Calculated properties

rev-vdW-DF2 run on Hf2SnS6 [C2/m] finished: heat of formation = -1.29 eV atom⁻¹
HSE06@PBE run on ZnSiN2 [R3m], (11-20) surface, 7.6 Å film finished: valence band maximum below the vacuum level = 6.39 eV
SevenNet-0 (machine-learned potential) run on A15 vanadium-gallium finished: heat of formation = -0.18 eV atom⁻¹
TPSS run on orthorhombic Hg2ZnTe3 [Imm2] (remark: doubtful: it includes the strain energy of another functional's geometry) finished: heat of formation = -0.21 eV atom⁻¹